DFT results

| formula | symmetry | functional | remark | result |
|---|---|---|---|---|
| RbBaHgBr5 | #15 | r2SCAN+rVV10 | - | average QTAIM atomic volume of Rb 30.8 Å³; average QTAIM atomic volume of Ba 28.7 Å³; average QTAIM atomic volume of Hg 26.7 Å³; average QTAIM atomic volume of Br 44.8 Å³ |
| SrAgCl4 | #59 | r2SCAN+rVV10 | - | L* (CIELAB colour) 50; a* (CIELAB colour) 9; color parameter b* 33; chroma C* 34 |
| Fe3Ru | #123 | r2SCAN | - | Im ε_inter at ħω = 0.5 eV 64; Im ε_inter at ħω = 0.75 eV 57; Im ε_inter at ħω = 1 eV 44; Im ε_inter at ħω = 1.25 eV 37; Im ε_inter at ħω = 1.5 eV 32; Im ε_inter at ħω = 2 eV 26 |
| BaCa4 | #71 | r2SCAN | - | plasma frequency 1.78 eV; r.m.s. Fermi speed 2.86 ×10⁵ m/s; λ × ρ_0 49.7 ×10⁻¹⁶ Ω m²; minimum unscreened plasma frequency 1.53 eV; maximum Drude plasma frequency 1.98 eV; electrical resistivity times electron mean free path (ρ·λ) for transport along the best axis 40.4 ×10⁻¹⁶ Ω m² |
| CaCu2P2 | P4/nmm | r2SCAN | - | mean atomic volume 15.7 Å³ per atom |
| MoFeAs2 | Pmc21 | r2SCAN + spin-orbit coupling | - | MAE per unit volume 0.71 MJ/m³; E_MAE 0.27 meV per magnetic atom; anisotropy field B_a 4.0 T; hardness parameter κ 2.12; theoretical maximum energy product 39 kJ/m³; spin magnetization μ₀M 0.45 T |
| Tl4PoSe5 | #87 | r2SCAN+rVV10 | - | mean atomic volume 27.9 Å³ per atom |
| Y4Sb3S | #65 | r2SCAN+rVV10 | metallic, and in good metals electrons carry most of the heat | bulk-to-shear modulus ratio 1.57; longitudinal sound velocity 4.80 km/s; shear wave velocity 2.82 km/s; average sound velocity 3.12 km/s; θ_D 308 K; κ_L,min 0.64 W/m·K |
| LaAuIn | #189 | r2SCAN | metallic, and in good metals electrons carry most of the heat | Wiedemann–Franz electronic thermal conductivity at 300 K 16 W/m·K; bulk-to-shear modulus ratio 2.22; longitudinal sound velocity 3.56 km/s; shear wave velocity 1.89 km/s; average sound velocity 2.11 km/s; θ_D 213 K; κ_L,min 0.47 W/m·K |
| Rb2CdGeBr6 | #148 | r2SCAN | - | r2SCAN band gap before spin-orbit correction 1.77 eV |
| CsCuMnCl5 | #15 | r2SCAN+U+rVV10 | - | calculated band gap 0.22 eV |
| C6H4Cl2N2NiO | #13 | r2SCAN+rVV10 | - | conduction-band mass along the layers 2.7 m_e; m*_DOS (electrons) 2.7 m_e; effective density of states in the conduction band at 300 K 1.1e+20 per cm³; E(next same-spin CB) − E(lowest CB) 0.00 eV; m_h 1.6 m_e; effective hole mass in the layer plane 1.1 m_e |
| ScCo4In | #216 | r2SCAN | - | Sc 3d electron count per atom (filled states) 2.0; centre of gravity of the occupied Sc 3d states with respect to the Fermi energy -2.33 eV; Co 3d electron count per atom (filled states) 7.8; centre of gravity of the occupied Co 3d states with respect to the Fermi energy -2.78 eV; In 5s electron count per atom (filled states) 1.2; centre of gravity of the occupied In 5s states with respect to the Fermi energy -6.85 eV |
| Bi2InO4Br | #123 | r2SCAN | - | mean atomic volume 16.9 Å³ per atom |
| C20H20F4N8O10 | #2 | r2SCAN+rVV10 shifted to the HSE06 gap | - | E_onset (direct absorption, α = 1/μm) 4.33 eV; calculated optical absorption onset relative to E_g 0.02 eV; E_onset (direct absorption, α = 10/μm) 4.49 eV; α_direct at λ = 589 nm 0.00 per μm; η_max of an ideal 0.5 μm thick solar cell (direct transitions only) 0.0 % |
| hexagonal Laves phase PuOs2 | - | r2SCAN | - | distance between nearest osmium atoms 2.60 angstrom; Pu–Os nearest-neighbor distance 3.10 angstrom |